Computed values

crystal & system & theory & remark & result \\
\hline
Hf(CH2)(CH3) adsorbed on Si-terminated HfSi(210) (axes b < c < a) & - & optB88-vdW//rev-vdW-DF2 & the same calculation in rev-vdW-DF2 missed its lab check & formation energy (against Hf(s), CH4(g) and H2(g)) 1.07 eV \\
interstitial C near the interface between nitrided SiO2 and the (11-20) face of 4H-SiC & 0.9 Å into the amorphous SiO2 from interface 2, bonded to 1 N at charge +2, bonded to 1 H + 1 O + 2 Si at charge -2, Fermi level at the VBM of 4H-SiC, against graphite & HSE06 hybrid DFT & one site in one model; the defect moves or rebonds away from this site; not checked against measurements & formation energy (charge -1) 7.39 eV \\
Ir(cyclo[CCHCHCHCH])(CO)2 adsorbed on Ir(100) & - & optB88-vdW//rev-vdW-DF2 & the same calculation in rev-vdW-DF2 missed its lab check; an adsorbate's ring lies on the surface, and has nearly left its metal & formation energy (against Ir(s), CH4(g), H2O(g) and H2(g)) 5.65 eV \\
In_Al point defect close to the interface of amorphous Al2O3 on amorphous InGaZn4O7 & 0.9 Å into the amorphous Al2O3 from interface 2, at a site bonded to 5 O, Fermi level at the VBM of amorphous InGaZn4O7, against tetragonal In and fcc Al & HSE06 hybrid DFT & one site in one model; a hybrid's energy for a metal is a doubtful reference; not checked against measurements & formation energy (charge 0) 4.46 eV \\
O-vacancy defect near the SiO2/Si0.5Ge0.5(001) interface, Si0.5Ge0.5 strain-free & 2-coordinate site (bonded to Si) in a-SiO2, 3.1 Å away from interface 1, electron chemical potential at the Si0.5Ge0.5 VBM, O2 molecules as reservoir & r2SCAN meta-GGA & one site in one model; not converged with the cell's size; not checked against measurements & formation energy (charge +2) 9.44 eV \\
self-trapped holes (a peroxide at charge +2) in amorphous Ga-Zn oxide (Ga:Zn = 1:2) & on atoms close to (within a few Å) an O site at the valence band edge, originally O–Zn = 1.94, 1.95, 1.99, 2.04 Å, EF at the conduction-band minimum, vs the undefected film & HISS & a learned potential made the glass; not checked against measurements, and a related check on crystals missed; a single hole may be bound too weakly; one site in one model & formation energy (charge +1) 3.19 eV \\
In_Hf point defect close to the interface of amorphous HfO2 on amorphous InGaZnO4 & a-HfO2, 5.7 Å from interface 1, 7-fold O-coordinated site, EF = VBM of a-InGaZnO4, μ referenced to tetragonal In and hcp Hf & HISS & one site in one model; not converged with the cell's size; a hybrid's energy for a metal is a doubtful reference; not checked against measurements & formation energy (charge +1) 5.08 eV \\
Al(MeCp)Cl adsorbed on Al-terminated D023-ZrAl3(110) & - & rev-vdW-DF2 & this method missed its lab check & formation energy (against Al(s), CH4(g), HCl(g) and H2(g)) 3.53 eV \\
interstitial hydrogen near the interfaces of SiO2 with the two polar faces of GaN & 1.6 Å into the amorphous SiO2 from interface 1, the Ga face, (0001), of GaN against SiO2, bonded to 1 O at charge +1, bonded to 1 Ga at charge -1, Fermi level at the VBM of GaN, against H2 molecules & r2SCAN meta-GGA & one site in one model; the H stays a proton, with its electrons on the stack's own atoms; not checked against measurements & formation energy (charge 0) 0.47 eV \\
interstitial oxygen near the interface between amorphous HfO2 and the underlying amorphous In2O3 & 2.3 Å into amorphous In2O3 from interface 2, bonded to 1 In + 1 O at charge +2 and to 3 In at charge -2, EF at the VBM of amorphous In2O3, vs O2 molecules & HSE06 hybrid DFT & one site in one model; not checked against measurements & formation energy (charge 0) 1.17 eV \\
adsorbed SiH3SiH2 on CoSi(100) (mixed Co/Si termination, 13.7 Si/nm² preadsorbed) & cell cross-section 1.17 nm^2 & r2SCAN+rVV10//rev-vdW-DF2 & the same calculation in rev-vdW-DF2 missed its lab check on clean surfaces; the slab's lower magnetic state isn't used & formation energy (against SiH4(g) and H2(g)) -0.86 eV; change in adsorption energy from the clean surface (positive if weaker) 1.94 eV \\
Cu(CF2C(O)CHC(CF3)O) adsorbed on Al/Cu-terminated η2-CuAl(001) (axes b < c < a) & - & optB88-vdW//rev-vdW-DF2 & the same calculation in rev-vdW-DF2 missed its lab check & formation energy (against Cu(s), H2O(g), CH4(g), HF(g) and H2(g)) 7.00 eV \\
oxygen interstitial near the interface between orthorhombic Hf0.5Zr0.5O2(100) and amorphous SiO2 & 1.2 Å into the amorphous SiO2 from interface 1, bonded to 1 O + 1 Si at charge +2, bonded to 1 Hf + 1 Si at charge -2, Fermi level at the VBM of orthorhombic Hf0.5Zr0.5O2, against O2 molecules & HSE06 hybrid DFT & one site in one model; not converged with the cell's size; not checked against measurements & formation energy (charge -2) 5.65 eV \\
SiH3 adsorbate on CoSi2(111) (Si termination) precovered with diisopropyl-diazabutadiene at 0.7 nm⁻² & 1.49 nm² cell, iPr-dad: 1,4-diisopropyl-1,4-diazabutadiene & optB88-vdW//rev-vdW-DF2 & the same calculation in rev-vdW-DF2 missed its lab check on clean surfaces & formation energy (against SiH4(g) and H2(g)) -0.91 eV \\
Hf(CH3O)(MeCp)2N adsorbed on Hf/N-terminated HfN(100) & - & r2SCAN+rVV10//rev-vdW-DF2 & the same calculation in rev-vdW-DF2 missed its lab check & formation energy (against Hf(s), CH4(g), H2O(g), NH3(g) and H2(g)) 8.69 eV \\
one F atom replacing one O atom in a-In2O3 & O site with original O–In bond lengths of 2.10, 2.18, 2.21 and 2.22 Å, EF at the CBM, referenced to ½F2 and ½O2 & HSE06 hybrid DFT & a learned potential made the glass; not checked against measurements; one site in one model & formation energy (charge +1) -1.59 eV \\
N on Si's site near the interface of SiO2 on Si(001) & 1.4 Å into the Si from interface 2, at a site bonded to 4 Si, Fermi level at the VBM of Si, against N2 molecules and Si & HISS & one site in one model; not checked against measurements & formation energy (charge +1) 0.53 eV; formation energy (charge 0) 0.79 eV; formation energy (charge -1) 2.05 eV \\
atomic C adsorbed on Mo(321) precovered with 18.9 O per nm² & 1.11 nm² cell & rev-vdW-DF2 & this method missed its lab check on clean surfaces; the surface itself rearranges; the layer rearranges into a higher form than its reference, and a lower one may exist; the layer has a lower arrangement that the search missed; may include a further rebuilding of the surface & formation energy (against CH4(g) and H2(g)) 0.82 eV; change in adsorption energy from the clean surface (positive if weaker) -0.17 eV \\
SiH3SiH2/TaSi2(10-12) (Si termination, N(CH3)2 precoverage 3.9 nm⁻²) & cell cross-section 1.53 nm^2 & rev-vdW-DF2 & this method missed its lab check on clean surfaces; the surface itself rearranges; an adsorbed state may be short-lived & formation energy (against SiH4(g) and H2(g)) -0.88 eV; change in adsorption energy from the clean surface (positive if weaker) 0.52 eV \\
near-interface oxygen vacancy in a-ZrO2/a-Al2O3 & a-ZrO2, 0.6 Å from interface 1, 3-Zr-bonded site, EF at a-ZrO2 VBM, chemical potential from the O2 molecule & r2SCAN meta-GGA & one site in one model; not converged with the cell's size; a lower structure may be missing; not checked against measurements & formation energy (charge +2) -0.58 eV \\
a Si vacancy near the interface of SiO2 on Si0.75Ge0.25(110) strained to Si & 0.8 Å into the Si0.75Ge0.25 from interface 2, at a site bonded to 1 O + 3 Si, Fermi level at the VBM of Si0.75Ge0.25, against Si & HSE06 hybrid DFT & one site in one model; includes a wider rearrangement of the stack; its rebonding leaves an atom further out short of a bond; not converged with the cell's size; not checked against measurements & formation energy (charge +2) 3.65 eV \\
RhO(MeCp) adsorbed on Rh(100) & - & RPBE//rev-vdW-DF2 & the same calculation in rev-vdW-DF2 missed its lab check; a bond is so stretched that an adsorbate may be little more than its pieces & formation energy (against Rh(s), CH4(g), H2O(g) and H2(g)) 7.63 eV \\
S at the O site near the interface of a-HfO2 on ML WS2 & 0.7 Å into the amorphous HfO2 from interface 1, at a site bonded to 2 Hf, Fermi level at the VBM of monolayer WS2, against orthorhombic S8 and O2 molecules & HSE06+D3(BJ) & one site in one model; not checked against measurements & formation energy (charge +1) 2.07 eV; formation energy (charge 0) 2.40 eV \\
adsorbed SiH2I on tetragonal MoSi2(112) (Si termination, 14.5 F/nm² preadsorbed) & cell cross-section 1.24 nm^2 & RPBE//rev-vdW-DF2 & the same calculation in rev-vdW-DF2 missed its lab check on clean surfaces; the surface itself rearranges; the layer rearranges into a higher form than its reference, and a lower one may exist; the layer has a lower arrangement that the search missed; may include a further rebuilding of the surface & formation energy (against SiH4(g), HI(g) and H2(g)) 0.42 eV; change in adsorption energy from the clean surface (positive if weaker) 1.55 eV \\
atomic H adsorbed on Ni-terminated δ-Ni2Si(100) (axes b < a < c) precovered with 1.9 Cl per nm² & 1.05 nm² cell & rev-vdW-DF2 & this method missed its lab check on clean surfaces & formation energy (against H2(g)) -0.19 eV; change in adsorption energy from the clean surface (positive if weaker) 0.08 eV \\
atomic N adsorbed on Ru(0001) precovered with 1.3 cod per nm² & 1.59 nm² cell, cod: 1,5-cyclooctadiene & r2SCAN+rVV10//rev-vdW-DF2 & the same calculation in rev-vdW-DF2 missed its lab check on clean surfaces & formation energy (against NH3(g) and H2(g)) -0.39 eV \\
C_Hf point defect close to the interface of amorphous HfO2 on amorphous SiO2 & 0.1 Å into the amorphous SiO2 from interface 2, at a site bonded to 7 O, Fermi level at the VBM of amorphous HfO2, against graphite and hcp Hf & HISS & one site in one model; includes a wider rearrangement of the stack; not converged with the cell's size; its depth differs with its charge; a hybrid's energy for a metal is a doubtful reference; not checked against measurements & formation energy (charge +2) 5.04 eV \\
near-interface H_i at the GaN(0001)/Al2SiO5 interface & 1.8 Å into the GaN from interface 1, the Ga face, (0001), of GaN against Al2SiO5, bonded to 1 N at charge +1, bonded to 1 Ga at charge -1, Fermi level at the VBM of GaN, against H2 molecules & HISS & one site in one model; its depth differs with its charge; not checked against measurements & formation energy (charge -1) 4.67 eV \\
Si monovacancy near the interface between Si4O5N2 and Si(001) & in Si, 7.7 Å from interface 1, site coordinated by 4 Si, EF at the Si VBM, chemical potential referenced to Si & HISS & one site in one model; not checked against measurements & formation energy (charge +2) 4.16 eV; formation energy (charge -1) 5.37 eV; formation energy (charge -2) 6.76 eV \\
surface-bound Ni(CH3CH(CH3)NCHCHNC(CH3)CH3) on Ni2Al3 (10-11), Al-terminated & - & optB88-vdW//rev-vdW-DF2 & the same calculation in rev-vdW-DF2 missed its lab check & formation energy (against Ni(s), CH4(g), NH3(g) and H2(g)) 4.91 eV \\
extra hydrogen atom in an interstitial position near the boundary between SiO2 (amorphous) and MoS2 (monolayer) & 0.4 Å into the monolayer MoS2 from interface 2, bonded to 1 O at charge +1, bonded to 1 S at charge -1, Fermi level at the VBM of monolayer MoS2, against H2 molecules & HSE06+D3(BJ) & one site in one model; not checked against measurements & formation energy (charge 0) 1.41 eV; formation energy (charge -1) 3.26 eV \\
a Ga vacancy near the interface of pseudomorphic Al0.25Ga0.75N on GaN(0001) & 3.6 Å into the GaN from interface 1, the Ga face, (0001), of GaN against Al0.25Ga0.75N, at a site bonded to 4 N, Fermi level at the VBM of GaN, against α-Ga & HSE06 hybrid DFT & one site in one model; the defect moves or rebonds away from this site; includes a wider rearrangement of the stack; a hybrid's energy for a metal is a doubtful reference; not checked against measurements & formation energy (charge +4) 5.11 eV \\